Simulation summary

In the lab, ZnTe (F-43m) shows an electronic permittivity of 7.3 (optical dielectric constant). wurtzite ZnTe (space group P63mc) was studied in DFT-r2SCAN, where its optical permittivity ε_opt equals 7.65, its min. optical phonon freq. (Γ point) equals 43 cm⁻¹, its maximum phonon frequency ω_max at Γ (with NAC) equals 205 cm⁻¹ and its average frequency of the IR-active modes equals 177 cm⁻¹.

Within DFT-r2SCAN, KHCO2 (space group Imm2) is found to have an optical permittivity ε_opt of 2.05, a min. optical phonon freq. (Γ point) of -132 cm⁻¹ and a maximum phonon frequency ω_max at Γ (with NAC) of 2863 cm⁻¹.

Within DFT-r2SCAN, CrTh₂TiN₆ (space group R3) is found to have an optical permittivity ε_opt of 15.89, a min. optical phonon freq. (Γ point) of 113 cm⁻¹ and a maximum phonon frequency ω_max at Γ (with NAC) of 855 cm⁻¹.

VO₂F (space group Cc) was studied in DFT-r2SCAN, where its optical permittivity ε_opt equals 4.77, its min. optical phonon freq. (Γ point) equals 72 cm⁻¹, its maximum phonon frequency ω_max at Γ (with NAC) equals 1054 cm⁻¹, its maximum principal value of the vanadium Born effective charge tensor equals 7.52 e and its highest principal index of refraction equals 2.45.

PbGeBr₂Cl₂ (space group P1) was studied in DFT-r2SCAN, where its optical permittivity ε_opt equals 4.17.

Within DFT-r2SCAN, TlPbPS₄ (space group Pnma) is found to have an optical permittivity ε_opt of 6.69.

ZnNi(CN)₄ (space group P4/nmm) was studied in DFT-r2SCAN, where its optical permittivity ε_opt equals 2.83, its min. optical phonon freq. (Γ point) equals 57 cm⁻¹ and its maximum phonon frequency ω_max at Γ (with NAC) equals 2264 cm⁻¹.

LiSnP (space group R3m) was studied in DFT-r2SCAN, where its optical permittivity ε_opt equals 9.33, its frequency of the lowest-lying optical mode equals 22 cm⁻¹, its maximum phonon frequency ω_max at Γ (with NAC) equals 368 cm⁻¹ and its frequency of Li vibrating in phase with its periodic images equals 242 cm⁻¹.